Computed values

At the DFT-r2SCAN level, an O atom (bonded to 2 Ga and 1 Zn; 3.15 Å from the defect) at an O vacancy (charge 0; the missing O was bonded to 2 Ga and 1 Zn; nearest metals Ga at 1.5 Å, Ga at 1.6 Å, Zn at 1.9 Å, Zn at 3.1 Å and Ga at 3.7 Å) in amorphous InGaZnO4 with a low mass density of 5.24 g cm⁻³ (remark: such values missed their lab check; a learned potential made the glass) shows a ¹⁷O C_Q of 4.06 MHz and an electric field gradient asymmetry parameter of 0.82.